Crystal & Case & Functional & Remark & Electric quadrupole coupling constant C_Q of the O-17 nucleus [MHz] \\
\hline
amorphous InGaZnO4 (cooled at 3 K/ps) & O atom (bonded to 1 Ga and 2 Zn at 1.79 to 1.97 Å), defect-free, quenched sample 4 & LAK on r2SCAN geometries & such values missed their lab check; a learned potential made the glass & 4.91 \\